Calculated properties

At the level of a mean-field microkinetic model on optB88-vdW//rev-vdW-DF2 (worse than guessing on published processes), thermal ALD of Cu on Cu(111) from [Cu(Me-amd)]2, then O2, then NH3 (doses: 10 Pa for 2 s then 100 Pa for 10 s then 100 Pa for 10 s, with 5 s purges, Me-amd: N,N'-dimethylacetamidinate) (remark: this model missed its lab check; the precursor already loosens a ligand as it lands; the model has no sink for the precursor's carbon, so any that stays limits growth; saturation is unsure, as dense layers rebuild the surface; unlimited, CVD-like growth from an endless supply of gas) shows a net areal density of Cu atoms added per cycle at 300 °C of 5600 atoms/nm² and a net areal density of Cu atoms added per cycle at 400 °C of 160000 atoms/nm².